{"compound": "NaAg2AlF6", "space_group": "Fm-3m, #225", "system": "at 3 GPa", "method": "LDA", "hole conductivity effective mass (directional harmonic mean) [m0]": 3.362}
{"compound": "CoPdNi", "space_group": "Imm2, #44", "system": "+0.8% biaxial strain in the (001) plane", "method": "EAM (force field)", "volume [Å^3/atom]": 13}
{"compound": "Rb2PdNiH6", "space_group": "P-3m1, #164", "method": "HSE06", "volume [Å^3/atom]": 15}
{"compound": "ordered Ga0.5In0.5Sb0.5As0.5", "space_group": "Pmm2, #25", "method": "MACE-MPA-0 (machine-learned potential)", "volume [Å^3/atom]": 30}
{"compound": "Sc2H2FBr3", "space_group": "P3m1", "method": "rev-vdW-DF2", "remark": "doubtful: two programs disagree under rev-vdW-DF2", "hole conductivity effective mass (directional harmonic mean) [m0]": 1.460}
{"compound": "RnF3", "space_group": "P21/c", "method": "rVV10", "m_e* [m0]": 1.32}
{"compound": "Ti5MoCu4", "space_group": "P4/mmm, #123", "method": "PBEsol", "DOS within ~0.2 eV of E_F [states/eV per atom]": 1.069, "degree of spin polarisation around E_F [%]": 2.01, "maximum local spin moment [μB]": 0.610}
{"compound": "ZrVI6", "space_group": "P-31m, #162", "method": "r²SCAN+D3(BJ)", "formation enthalpy [eV per atom]": -1.3}
{"compound": "Cr2PdB2", "space_group": "Immm, #71", "method": "HSE06", "remark": "not the ground state; doubtful: it includes the strain energy of another functional's geometry", "formation enthalpy [eV per atom]": 0.3}
{"compound": "Mg3Zn2STe4", "space_group": "R3m", "method": "PET-OMAD-S (machine-learned potential)", "B_0 [GPa]": 41}
{"compound": "rock-salt ZnO", "method": "rev-vdW-DF2", "remark": "doubtful", "mean distance to the closest neighbouring atom [Å]": 2.154, "average of the 2 shortest interatomic distances from the Zn site [Å]": 2.154}
{"compound": "Pb2CuWO6", "space_group": "C2/m", "method": "TASK", "maximum local spin moment [μB]": 0.706}
{"compound": "ilmenite ZnSnO3", "system": "+1.5% shear strain between [11-20] and [0001]", "method": "r2SCAN", "optical absorption threshold at 10 per micron [eV]": 3.788, "spectral reflectance at 589 nm [%]": 12.75, "real part of the complex refractive index at 589 nm": 2.111, "extinction coefficient κ (λ = 589 nm)": 0.001, "real part of the complex refractive index at 193 nm": 2.143, "extinction coefficient κ (λ = 193 nm)": 0.690}
{"compound": "C22H18N4O6S2", "space_group": "P2_1/c, #14", "method": "r²SCAN+D3(BJ)", "theoretical bandgap [eV]": 1.5}
{"compound": "TaTiCo6", "space_group": "Pmm2, #25", "method": "PBEsol", "DOS within ~0.2 eV of E_F [states/eV per atom]": 1.149, "degree of spin polarisation around E_F [%]": -46.71, "maximum local spin moment [μB]": 0.981}
{"compound": "Sc2PSe", "space_group": "Pmmn", "method": "optPBE-vdW", "volume [Å^3/atom]": 20}
{"compound": "UAsS", "space_group": "I4/mmm, #139", "method": "PBEsol", "transverse acoustic velocity v_T in polycrystalline form [km s⁻¹]": 2.473, "θ_D from elastic constants [K]": 306.4}
{"compound": "Ga7P3As3Sb", "space_group": "Imm2", "system": "on the lattice of In7P3As3Sb", "method": "AM05", "theoretical bandgap [eV]": 0.0}
{"compound": "MoF6", "space_group": "R-3, #148", "method": "r2SCAN", "theoretical E_g (direct) [eV]": 4.635}
{"compound": "CsVCl3", "space_group": "P6_3/mmc, #194", "method": "MACE-MPA-0 (machine-learned potential)", "formation enthalpy [eV per atom]": -1.7}
{"compound": "Li2GeO3", "space_group": "Cc, #9", "method": "TASK", "theoretical bandgap [eV]": 5.4, "lab value": "Li2GeO3 (phase not stated): optical gap 6.0 eV (approximate value, photoluminescence)"}
{"compound": "Cu2Te", "space_group": "P4/nmm", "method": "vdW-DF3-opt2", "volume [Å^3/atom]": 17}
{"compound": "ordered Mg0.5Hg0.5SnSe2", "space_group": "P2/m, #10", "method": "r2SCAN", "theoretical bandgap [eV]": 0.0}
{"compound": "HfTi2Se6", "space_group": "C2/m", "method": "r²SCAN-L", "DOS within ~0.2 eV of E_F [states/eV per atom]": 0.154}